Computed values

C adatom over second-layer C, dangling bond backed by three Si, near the nitrogen-treated SiO$_{2}$ interface on polar 4H-SiC (0.5 Å into the amorphous SiO2 from interface 1, the Si face, (0001), of 4H-SiC against nitrided SiO2, total charge -1, reaction: C-H + H in a bond of the channel → bare C + H2) was studied in r²SCAN (remark: one path at one site in one model; the bonds that change differ from those named; a lower spin state wasn't relaxed; the same calculation in HSE06 missed its lab check), where its energy of the initial state relative to the neutral dangling bond alone, H2 in the gas and an electron at the conduction edge of 4H-SiC equals -3.70 eV, its energy of the transition state relative to the neutral dangling bond alone, H2 in the gas and an electron at the conduction edge of 4H-SiC equals 0.65 eV and its energy of the final state relative to the neutral dangling bond alone, H2 in the gas and an electron at the conduction edge of 4H-SiC equals -0.28 eV.